Relaxed structures from a DFT study of SiFN(CH3)2 adsorbed on Si-terminated HfSi(210) (axes b < c < a)

They can include metastable forms and reference structures, such as a clean host or a free molecule. Learned potentials proposed many of the starting structures, and made any amorphous part.

A slab (C2FH6Hf24NSi25), relaxed in rev-vdW-DF2 with the first 20 atoms held:
59
Lattice="11.48 0 0 -4.7718 9.3161 0 0 0 22.5" pbc="T T F"
Si 0.788 1.233 6
Si 4.815 4.577 6
Si -1.598 5.891 6
Si 2.429 9.235 6
Hf 9.566 1.217 6.156
Hf 3.223 2.393 6.156
Hf 7.18 5.875 6.156
Hf 0.837 7.051 6.156
Hf 6.514 2.595 6.669
Hf 0.172 3.771 6.669
Hf 4.129 7.253 6.669
Hf -2.214 8.428 6.669
Si 4.923 0.411 6.825
Si 8.95 3.754 6.825
Si 2.537 5.069 6.825
Si 6.564 8.412 6.825
Si 2.329 3.303 8.543
Si 7.395 4.618 8.543
Si -0.057 7.961 8.543
Si 5.009 9.276 8.543
Hf 4.691 4.612 8.748
Hf -1.639 5.76 8.748
Hf 0.741 1.103 8.766
Hf 2.297 9.272 8.758
Hf 4.025 1.352 9.234
Hf 1.636 5.995 9.25
Hf 6.796 7.146 9.239
Hf 9.18 2.486 9.251
Si 6.454 2.522 9.36
Si 0.077 3.757 9.382
Si 4.064 7.181 9.351
Si -2.299 8.415 9.353
Hf 2.261 3.285 11.167
Hf 7.386 4.519 11.179
Hf -0.149 8.008 11.233
Hf 5.004 9.177 11.186
Si 4.964 3.314 11.336
Si -2.528 6.715 11.266
Si 2.597 7.974 11.327
Si -0.145 2.07 11.355
Hf 1.604 0.09 11.629
Hf 6.744 1.231 11.632
Hf 4.42 5.903 11.609
Hf -0.791 4.734 11.792
Si 1.74 5.774 12.016
Si 3.995 1.209 12.063
Si 9.035 2.524 12.069
Si 6.696 7.202 12.063
Si 0.19 6.911 13.596
N -0.755 5.384 14.046
H -2.578 6.482 14.172
H 0.936 4.133 14.409
H 8.795 4.786 14.714
C -2.048 5.686 14.711
H -0.637 3.462 14.945
C -0.031 4.379 14.87
F 1.038 7.184 14.97
H -1.876 6.005 15.754
H 0.154 4.772 15.884

A slab (C2FH6Hf24NSi25), relaxed in rev-vdW-DF2 with the first 20 atoms held:
59
Lattice="11.48 0 0 -4.7718 9.3161 0 0 0 22.5" pbc="T T F"
Si 0.788 1.233 6
Si 4.815 4.577 6
Si -1.598 5.891 6
Si 2.429 9.235 6
Hf 9.566 1.217 6.156
Hf 3.223 2.393 6.156
Hf 7.18 5.875 6.156
Hf 0.837 7.051 6.156
Hf 6.514 2.595 6.669
Hf 0.172 3.771 6.669
Hf 4.129 7.253 6.669
Hf -2.214 8.428 6.669
Si 4.923 0.411 6.825
Si 8.95 3.754 6.825
Si 2.537 5.069 6.825
Si 6.564 8.412 6.825
Si 2.329 3.303 8.543
Si 7.395 4.618 8.543
Si -0.057 7.961 8.543
Si 5.009 9.276 8.543
Hf 0.739 1.109 8.76
Hf 4.686 4.613 8.75
Hf -1.646 5.761 8.752
Hf 2.301 9.272 8.756
Hf 4.027 1.338 9.243
Hf 1.641 5.994 9.242
Hf 6.795 7.149 9.243
Hf 9.183 2.494 9.253
Si -2.307 8.418 9.344
Si 6.449 2.52 9.358
Si 0.079 3.769 9.383
Si 4.068 7.181 9.35
Hf 2.25 3.34 11.185
Hf 7.356 4.521 11.238
Hf -0.141 8 11.178
Hf 5.012 9.159 11.176
Si -0.11 2.071 11.326
Si 4.938 3.313 11.345
Si -2.532 6.74 11.274
Si 2.575 7.981 11.343
Hf 1.592 0.074 11.623
Hf 6.714 1.232 11.632
Hf 4.366 5.903 11.625
Hf -0.789 4.749 11.782
Si 9.076 2.414 11.996
Si 3.98 1.191 12.07
Si 1.629 5.859 12.059
Si 6.662 7.22 12.051
Si 8.4 4.128 13.598
N -1.417 4.802 14.041
H -2.199 6.78 14.172
H -0.486 2.917 14.391
C -1.493 6.129 14.706
H -0.5 6.608 14.696
C -0.557 3.908 14.86
H 0.453 4.34 14.938
F 8.002 3.361 14.992
H -1.826 6.015 15.753
H -0.978 3.788 15.872

A slab (C2FH6Hf24NSi25), relaxed in rev-vdW-DF2 with the first 20 atoms held:
59
Lattice="11.48 0 0 -4.7718 9.3161 0 0 0 22.5" pbc="T T F"
Si 0.788 1.233 6
Si 4.815 4.577 6
Si -1.598 5.891 6
Si 2.429 9.235 6
Hf 9.566 1.217 6.156
Hf 3.223 2.393 6.156
Hf 7.18 5.875 6.156
Hf 0.837 7.051 6.156
Hf 6.514 2.595 6.669
Hf 0.172 3.771 6.669
Hf 4.129 7.253 6.669
Hf -2.214 8.428 6.669
Si 4.923 0.411 6.825
Si 8.95 3.754 6.825
Si 2.537 5.069 6.825
Si 6.564 8.412 6.825
Si 2.329 3.303 8.543
Si 7.395 4.618 8.543
Si -0.057 7.961 8.543
Si 5.009 9.276 8.543
Hf 0.733 1.108 8.759
Hf 4.688 4.611 8.767
Hf -1.651 5.772 8.751
Hf 2.301 9.28 8.759
Hf 4.028 1.341 9.246
Hf 9.176 2.485 9.232
Hf 1.636 5.992 9.218
Hf 6.797 7.135 9.243
Si 0.071 3.76 9.34
Si -2.314 8.42 9.349
Si 6.452 2.523 9.403
Si 4.077 7.18 9.367
Hf 2.238 3.353 11.176
Hf 7.355 4.551 11.185
Hf -0.169 8.002 11.173
Si 2.513 7.976 11.233
Hf 4.979 9.184 11.24
Si -2.537 6.738 11.34
Si -0.143 2.093 11.35
Si 4.948 3.325 11.374
Hf 1.583 0.086 11.63
Hf -0.794 4.756 11.609
Hf 4.354 5.915 11.666
Hf 6.734 1.211 11.801
Si 9.045 2.608 11.973
Si 1.589 5.864 12.035
Si 3.956 1.207 12.063
Si 6.678 7.185 12.061
Si 3.768 8.8 13.461
N 7.11 0.478 14.067
H 0.947 8.178 14.091
F 3.575 7.405 14.339
H 8.406 2.087 14.609
C 1.246 9.027 14.72
H 5.146 0.365 14.868
C 7.49 1.6 14.968
H 6.682 2.35 14.99
H 1.583 8.637 15.695
H 7.655 1.228 15.994

A slab (C2FH6Hf24NSi25), relaxed in rev-vdW-DF2 with the first 20 atoms held:
59
Lattice="11.48 0 0 -4.7718 9.3161 0 0 0 22.5" pbc="T T F"
Si 0.788 1.233 6
Si 4.815 4.577 6
Si -1.598 5.891 6
Si 2.429 9.235 6
Hf 9.566 1.217 6.156
Hf 3.223 2.393 6.156
Hf 7.18 5.875 6.156
Hf 0.837 7.051 6.156
Hf 6.514 2.595 6.669
Hf 0.172 3.771 6.669
Hf 4.129 7.253 6.669
Hf -2.214 8.428 6.669
Si 4.923 0.411 6.825
Si 8.95 3.754 6.825
Si 2.537 5.069 6.825
Si 6.564 8.412 6.825
Si 2.329 3.303 8.543
Si 7.395 4.618 8.543
Si -0.057 7.961 8.543
Si 5.009 9.276 8.543
Hf 2.298 9.272 8.748
Hf 0.742 1.105 8.753
Hf 4.689 4.616 8.753
Hf -1.648 5.765 8.763
Hf 4.029 1.334 9.226
Hf 9.174 2.478 9.232
Hf 1.643 6 9.248
Hf 6.791 7.152 9.25
Si 0.074 3.762 9.349
Si -2.309 8.412 9.346
Si 6.451 2.521 9.403
Si 4.065 7.186 9.352
Hf 2.245 3.354 11.178
Hf -0.152 8.003 11.181
Hf 5.011 9.175 11.171
Si -0.088 2.073 11.328
Si 4.925 3.318 11.303
Hf 7.349 4.528 11.253
Si 2.561 7.998 11.349
Si -2.534 6.738 11.362
Hf 1.588 0.07 11.621
Hf -0.784 4.752 11.627
Hf 4.355 5.911 11.622
Hf 6.722 1.265 11.804
Si 9.123 2.466 11.934
Si 3.952 1.203 12.018
Si 1.607 5.864 12.072
Si 6.65 7.218 12.059
Si 7.692 3.489 13.619
N 6.782 1.942 14.085
H 4.973 3.05 14.285
H 8.489 0.701 14.394
C 5.537 2.275 14.822
C 7.535 0.939 14.883
H 4.9 1.381 14.911
H 6.939 0.016 14.973
F 8.577 3.738 14.979
H 5.781 2.643 15.835
H 7.746 1.327 15.894
